HISS predicts that tetragonal Ti4MoAl3 (space group No. 139) has an average DOS within approximately ±0.2 eV of the Fermi level of 0.540 states/eV per atom.

rSCAN gives rhombohedral Ca2Zn3Se5 (space group No. 160) (remark: doubtful: it includes the strain energy of another functional's geometry) an E_f of -1.22 eV per atom.

LDA predicts that Ba2CaO3 (space group Immm) (on the lattice of Ba2SrO3) has a computed Eg (direct) of 1.950 eV.

r2SCAN predicts that tetragonal MnCo2In3 (space group No. 123) (remark: doubtful) has a volume per atom of 16.2 A^3/atom.

GW (G₀W₀@PBE) predicts that rhombohedral MgZnSe2 (space group No. 160) has a computed Eg (direct) of 2.882 eV.

PBEsol gives hexagonal ScZrSnN (space group No. 186) an elastic tensor component C33 of 234.3 GPa, an elastic tensor component C44 of 89.68 GPa, a ν (Hill average) of 0.246, a polycrystalline P-wave velocity of 6.019 km/s, a speed of sound (shear waves, polycrystal) of 3.494 km/s and an elastic-constant Debye temperature TD of 452.2 K.

r2SCAN gives tetragonal TiNbAu (space group No. 129) (at 8 GPa) a dilatation ΔV/V of -4.461 %.

vdW-DF3-opt1 gives cubic Ag3Pd (space group No. 221) a minimum optical phonon frequency ω_min at the Γ point (imaginary modes negative) of 121.7 cm⁻¹.

r2SCAN-L gives orthorhombic LaLuIr4B4N2 (space group No. 65) a computed E_gap of 0.00 eV.

PBEsol gives rhombohedral Zn3InGaS6 (space group No. 160) a minimum optical phonon frequency ω_min at the Γ point (imaginary modes negative) of 36.21 cm⁻¹.

r2SCAN predicts that tetragonal MoSe2 (space group No. 136) has a computed E_gap of 0.00 eV. Experimentally, MoSe2 (layer-type, P63/mmc) has a band gap of 1.1 eV.

PBEsol gives In2Al2P3As (space group R3m) (-1.5% biaxial strain in the (0001) plane) (remark: without LO-TO splitting) a highest phonon wavenumber at q = 0 (without LO–TO splitting) of 437 cm⁻¹.

r2SCAN predicts that monoclinic CsK2TlCl4 (space group No. 10) has a volume per atom of 34.4 A^3/atom.

B3LYP predicts that orthorhombic AlB2N3 (space group No. 36) (+2% (001) biaxial strain) has a computed Eg (direct) of 6.278 eV.

LDA gives orthorhombic La2In3AgS8 (space group No. 44) (remark: doubtful: it includes the strain energy of another functional's geometry) a formation energy referenced to the F-43m phases of La5AgS8 and In5AgS8 of 65.57 meV/atom.

PET-OMAD-S (machine-learned potential) gives monoclinic MgSiP2O8 (space group No. 12) a bulk modulus of 97 GPa.